First-principles data

Task: estimate the PBEsol result for a (110) thin film of In4Ti5 (approximately 7 Å thick, with Pb on the outermost In sites).
Answer: work function Φ 4.20 eV

Task: estimate the r2SCAN result for the (001) surface of YZr5In6 (Immm) (6.7 Å film).
Answer: work function Φ 3.91 eV

Q: What does r2SCAN give for a (101)-oriented WNb4Si3 surface (No. 140) (thickness t = 6.7 Å)?
A: The work function Φ is 4.02 eV.

Q: What does r2SCAN+D3(BJ)-ATM give for a (110)-oriented PdAsO4 surface (No. 109) (thickness t = 4.6 Å)?
A: The work function Φ is 7.34 eV.

Task: estimate the r2SCAN+SOC result for a (100)-oriented SnZn2AuSr surface (No. 107) (thickness t = 6.7 Å).
Answer: work function Φ 3.75 eV

Q: What does HSE06 give for a (100)-oriented Zn2Ni6Pt surface (No. 12) (thickness t = 11.3 Å) (remark: doubtful)?
A: The work function Φ is 4.12 eV.

Task: estimate the WC result for a (100) thin film of HfO2 (hafnium oxide) (approximately 7 Å thick, with S on the outermost O sites).
Answer: work function Φ 4.22 eV

Q: What does WC give for a (110) film of CaPdBi (about 7 Å thick)?
A: The work function Φ is 3.59 eV.

Q: What does HSE12 give for a (110) thin film of ZnNiY2 (approximately 10 Å thick, with Cu on the outermost Y sites)?
A: The work function Φ is 3.94 eV.

Q: What does HSE06 give for a (110)-oriented MnMoV2 surface (No. 216) (thickness t = 4.2 Å)?
A: The work function Φ is 4.55 eV.

Task: estimate the HSE06 result for a (110)-oriented GaPd4Y5 surface (No. 123) (thickness t = 9.8 Å).
Answer: work function Φ 3.24 eV

Q: What does vdW-DF2 give for a (10-10)-oriented Zn5Au surface (No. 189) (thickness t = 16.5 Å)?
A: The work function Φ is 4.15 eV.

Q: What does r2SCAN give for the (110) surface of FeCo4 (I4/m) (8.8 Å film)?
A: The work function Φ is 4.16 eV.

Task: estimate the HSE06 result for a (010)-oriented Al2AgMgSr surface (No. 44) (thickness t = 9.0 Å).
Answer: work function Φ 3.20 eV

Q: What does PBEsol give for a (11-20) thin film of Au4LaBa (roughly 7 angstroms thick, using the ordered phase's crystallographic axes, outermost gold atoms replaced by copper)?
A: The work function Φ is 3.17 eV.

Task: estimate the PBEsol result for a (10-10)-oriented Y2BaS3 surface (No. 164) (thickness t = 6.9 Å).
Answer: work function Φ 3.72 eV

Task: estimate the r2SCAN+SOC result for a (110)-oriented Ta2Ti surface (No. 139) (thickness t = 13.9 Å).
Answer: work function Φ 4.74 eV

Task: estimate the HSE12s result for a (11-20)-oriented Nb3TiC2P2 surface (No. 156) (thickness t = 8.1 Å).
Answer: work function Φ 4.05 eV

Q: What does rev-vdW-DF2 give for a (001)-oriented Al2AuMg8 surface (No. 71) (thickness t = 14.3 Å)?
A: The work function Φ is 4.37 eV.

Q: What does r2SCAN give for the (010) surface of IrCo5 (Cm) (6.4 Å film)?
A: The work function Φ is 4.55 eV.

Q: What does optB88-vdW give for the (100) surface of CaPdCd (Pnma) (10.8 Å film)?
A: The work function Φ is 4.22 eV.

Q: What does r2SCAN give for a (10-10)-oriented InPt2Ba surface (No. 194) (thickness t = 8.0 Å)?
A: The work function Φ is 3.57 eV.

Q: What does PBEsol give for a (100) film of MnAl (about 8 Å thick (on the ordered crystal's own axes), with In for the outermost Al)?
A: The work function Φ is 4.45 eV.

Task: estimate the PBEsol result for the (11-20) surface of Ag2Al7 (P-31m) (5.1 Å film).
Answer: work function Φ 4.28 eV

Task: estimate the r2SCAN result for a (11-20)-oriented BiInTi4N2 surface (No. 187) (thickness t = 8.0 Å).
Answer: work function Φ 3.72 eV

Q: What does HISS give for an atomically thin sheet of Pt4SSe4Te3 (No. 6) (number of layers: 2) (remark: doubtful)?
A: The work function Φ is 4.34 eV.

Task: estimate the r2SCAN+SOC result for a (11-20)-oriented Ti2PBi surface (No. 194) (thickness t = 3.6 Å).
Answer: work function Φ 4.66 eV

Task: estimate the PBEsol result for a (110) thin film of TlSr (approximately 8 Å thick, with Mg on the outermost Sr sites).
Answer: work function Φ 3.73 eV

Q: What does HSE06 give for a (100)-oriented Sc2S surface (No. 129) (thickness t = 10.8 Å)?
A: The work function Φ is 2.97 eV.

Q: What does PBEsol give for a (100)-oriented RhRuTaGe surface (No. 119) (thickness t = 4.0 Å)?
A: The work function Φ is 4.46 eV.

Task: estimate the HSE06 result for a (100) thin film of Pt2HfScSr (approximately 9 Å thick) (remark: doubtful: this k-mesh is coarse for a metal).
Answer: work function Φ 3.42 eV

Q: What does vdW-DF3-opt1 give for the (100) surface of Y2RhSn (P21/m) (11.6 Å film)?
A: The work function Φ is 3.96 eV.